Within WC, the (001) orthorhombic Ag₂BaS₄Sn surface (I222) (12.5 Å film) is found to have a VBM depth below vacuum of 5.04 eV. Within PBE, monoclinic Al₂InN₃ (Cm) is found to have a theoretical Eg of 2.06 eV.